Computed values

We ran r²SCAN on V_As near the Al2O3/As-terminated In0.5Ga0.5As(001) interface (1.1 Å into the In0.5Ga0.5As from interface 1, the upper As-terminated (001) face of In0.5Ga0.5As against Al2O3, at a site bonded to 1 Al + 1 Ga + 1 In) (remark: one site in one model; one charge is only metastable; not converged with the cell's size; a charge may be bound only by the small cell; the same calculation in HSE06 missed its lab check) and found that its transition level above valence band of In0.5Ga0.5As (+1/0) is 0.66 eV.